DFT results

Within LAK on r²SCAN geometries, a Ga atom (with a share of the trapped electrons; neighbours O at 1.84, 1.89 and 2.00 Å; nearest metal Ga at 2.47 Å; 1.57 Å from the defect) at an O vacancy (charge 0; the missing O was bonded to 2 Ga; nearest metals Ga at 1.6 Å, Ga at 1.7 Å, Ga at 2.6 Å, In at 3.3 Å and In at 3.5 Å) in amorphous In-Ga mixed oxide with a molar In-to-Ga ratio of 1:2 (remark: such values missed their lab check; a learned potential made the glass) is found to have a ⁷¹Ga quadrupolar coupling constant C_Q of 32.2 MHz and a η<sub>Q</sub> of 0.59.

S on C's site in 4H-SiC [P63mc] (4H polytype, charge +1, spin 1/2, on the hexagonal site of C, about Cs symmetry, nucleus: C with 4 Si at 1.88 to 1.90 Å, 4.46 Å from the atom with the most spin, mean of 3 alike) was studied in DD-PBE0 on HSE06 geometries, where its A<sub>iso</sub>(¹³C) equals 23.5 MHz, its ¹³C anisotropic hyperfine parameter b (A∥ = a + 2b) equals 0.89 MHz and its Voronoi spin population of the atom equals 0.011 electrons.

Within ωB97M-V/SMD//B3LYP-D4 with no outer waters, the monocation [Ce(H<sub>2</sub>PO<sub>4</sub>)<sub>2</sub>(H<sub>2</sub>O)<sub>6</sub>]⁺ in water solution (square antiprismatic, doublet, ligand bound by 2 phosphoryl O, protonated at phosphoryl O ×4; ligand, in any protonation state: phosphate) is found to have a minimum Wiberg bond index between Ce and the ligand's phosphoryl O of 0.44, a highest Wiberg bond order from Ce to the ligand's phosphoryl O of 0.48, a lowest Ce–O(H2O) WBI of 0.28 and a maximum Ce–OH₂ Wiberg bond index of 0.30.

Within r²SCAN on HSE06 geometries, Pd on the Ga site in wurtzite gallium nitride (charge 0, spin 3/2, about C3v symmetry) is found to have a sum of Ga atomic spin populations of 0.07 electrons, a sum of N atomic spin populations of 1.55 electrons and a sum of Pd atomic spin populations of 1.38 electrons.